Calculated properties

Ba2YTcO6 (Fm-3m) by r2SCAN → largest atomic magnetic moment 1.13 Bohr magnetons, magnetisation μ_0M 0.16 T, absolute value of the spin polarization at E_F 100 %, lowest energy among non-FM spin configurations, referenced to FM 16 meV per magnetic atom
PbNi3O4 (P4/nmm) by r2SCAN+U → volume 13 Å³/atom
BaSrScO3Cl (P-42_1m) by r2SCAN → net magnetic moment μ 0.0 μB/atom
Cs3BiO (Cm) by r2SCAN+rVV10 → formation energy from the elements -1.0 eV/atom